CaGeO3 perovskite [Pnma, no. 62], biaxially strained by -0.75% in the (100) plane / DFT (r2SCAN) / lowest optical phonon at the zone centre (negative if imaginary) 151.5 cm⁻¹ / mean electronic relative permittivity 4.046 / long-wavelength refractive index (mean over directions) 2.012
rhombohedral Sb2Se2Te [R3m, no. 160] / DFT (LDA) (remark: without LO-TO splitting) / top optical phonon 190 cm-1
hexagonal La2PtPdP2 [P-6m2, no. 187] / HSE12s / density of states within about 0.2 eV of the Fermi level 0.222 states/eV per atom
Ba3Al2MoO9 [P-3m1] / PET-OMAD-S (machine-learned potential) / lowest optical phonon at the zone centre (negative if imaginary) 105.0 cm⁻¹
triclinic Li2MgSiSe3S [P1, no. 1] / DFT (r2SCAN) / volume 22.9 Å³/atom
WAuSe4 [P2/m] / hybrid DFT (HSE06) / energy of formation -0.09 eV/atom
Zn2GeO4 [I-42m] / HSE06+BSE / refractive index at 589 nm with excitons 1.885; vs measured: Zn2GeO4 (hexagonal, R-3): refractive index 1.769 (at 589 nm, in the basal plane)
CsCl-type TiCo, sheared by +6.75% between the [001] and [110] axes / MEAM (force field) / energy relative to the unstrained cell 22.27 meV/atom / shear stress 8.493 GPa
orthorhombic InB4Sb5 [Imm2, no. 44] / DFT (r2SCAN) / energy of formation 0.36 eV/atom
Cs2SrCaCl6 [Fm-3m] / DFT-PBEsol / volume 32.9 Å³/atom
Ga3B2Bi5 [I-4m2] / DFT-PBEsol / energy of formation 0.46 eV/atom
monoclinic Mg2CdZnSeS3 [Pm, no. 6] / r2SCAN+D3(BJ)-ATM / mean electronic relative permittivity 4.715 / long-wavelength refractive index (mean over directions) 2.171
Mn2FeAl3 [P4/mmm], +6.75% shear strain between [001] and [110] / PBEsol+SOC / net moment 0.69 μB/atom
Ca2In4S5O3 [Cm] / DFT (r2SCAN) / mean electronic relative permittivity 5.297 / long-wavelength refractive index (mean over directions) 2.302
In3AlP3Sb [R3m] / MN15-L / mean electron mass 0.16 m_e
tetragonal Sc7InN8 [I4/mmm, no. 139] / mBJ / calculated band gap 1.11 eV